{"compound": "wolframite-type scandium orthotantalate", "system": "scandium-site lead (Pb_Sc), 1 in every 4 substituted", "method": "AM05", "remark": "doubtful: it includes the strain energy of another functional's geometry", "substitution energy [eV]": 7.29}
{"compound": "ScTiAl6", "space_group": "P4/mmm", "method": "TM", "density of states within about 0.4 eV of the Fermi level [states/eV per atom]": 0.420}
{"compound": "(10-10)-oriented hexagonal Ba1 Cu2 In1 surface", "space_group": "P63/mmc", "system": "7.8 Å thick", "method": "PBEsol", "work function [eV]": 3.04}
{"compound": "tetragonal ordered PbSe0.4Te0.6", "space_group": "I4/mmm", "method": "HSE06", "computed smallest direct gap [eV]": 0.859}